Simulation summary

At the r²SCAN level, Ba4O3F (Pm-3m) shows a bare plasma frequency ω_pl of 3.45 eV, an rms Fermi velocity ⟨v_F²⟩^(1/2) of 6.40 ×10⁵ m/s and a figure of merit ρ_0λ of 26.9 ×10⁻¹⁶ Ω m².
At the r²SCAN level, InCdBa4 (P4/mmm) shows a shortest Ba–Cd distance of 3.63 Å and a shortest Ba–In distance of 3.64 Å.
According to r2SCAN + spin-orbit coupling, NiFe2Si (F-43m) has an orbital magnetic moment of nickel with spins along the a axis of 0.026 μB.
At the r²SCAN level, AgMg5Sc4 (P4/mmm) shows a bulk modulus of 54 GPa.
According to r²SCAN, GaGdGe2O7 (P2_1/c) has a bulk modulus of 142 GPa.
At the r²SCAN level, Ru5CrSc2B2 (P4/mbm) shows a mean Bader atomic volume of scandium of 9.5 Å³, a mean Bader atomic volume of chromium of 10.3 Å³, a mean Bader atomic volume of ruthenium of 16.7 Å³ and a mean Bader atomic volume of boron of 7.8 Å³.
According to r2SCAN+rVV10, ZrIn2Br4Cl2 (C2/m) has a shortest Zr–Cl distance of 2.45 Å, a shortest Zr–Br distance of 2.64 Å and a shortest In–Cl distance of 3.24 Å.
According to r2SCAN+rVV10, Ba6SeS5 (C2/m) has a B/G ratio of 1.75, a longitudinal acoustic velocity of 4.25 km/s, a shear wave velocity of 2.42 km/s, an average sound velocity of 2.69 km/s, a θ_Debye of 249 K and a minimum lattice contribution to the thermal conductivity of 0.49 W/m-K.
According to r2SCAN+U+rVV10, NH4Ti(C2O4)2·2H2O (P6422) has an enthalpy of formation of -1.27 eV/atom.
At the r²SCAN level, FeNi3Al (C2/m) shows a bare plasma frequency ω_pl of 4.48 eV, an rms Fermi velocity ⟨v_F²⟩^(1/2) of 3.29 ×10⁵ m/s, a figure of merit ρ_0λ of 11.2 ×10⁻¹⁶ Ω m², an ω_p,min of 3.96 eV, a maximum Drude plasma frequency of 4.80 eV and a resistivity × MFP along the best axis of 8.95 ×10⁻¹⁶ Ω m².
According to r²SCAN, CeRu2CP (Cmcm) has a D(E_F) of 0.42 per eV per atom.
According to r²SCAN, Ti3AuS6 (R-3) has an Au-5d N(E_F) per eV per Au atom of 0.091, a Ti-3d N(E_F) per eV per Ti atom of 0.83 and a S-3p N(E_F) per eV per S atom of 0.099.
At the r²SCAN level, Al2Ga8NiLa3 (Pmmm) shows a mean Bader atomic volume of lanthanum of 23.2 Å³, a mean Bader atomic volume of nickel of 20.7 Å³, a mean Bader atomic volume of gallium of 21.5 Å³ and a mean Bader atomic volume of aluminum of 11.4 Å³.
According to r2SCAN+rVV10, C4H6AgN3 (Pna2_1) has an electron effective mass m* of 1.20 m₀.
According to r²SCAN, Bi2PtPd2 (R-3m) has an unscreened plasma energy of the conduction electrons of 6.07 eV, a smallest principal Drude plasma energy ħω_p of 5.42 eV, a lowest volume plasmon energy E_p of 11.18 eV, a −ε′/ε″ (633 nm) of 0.65, a fraction of incident sunlight absorbed by an opaque specimen of 31 % and a daylight transmittance of a 10 nm film of 25 %.
At the r²SCAN level, CaBiVO5 (P-1) shows an enthalpy of formation of -2.51 eV/atom.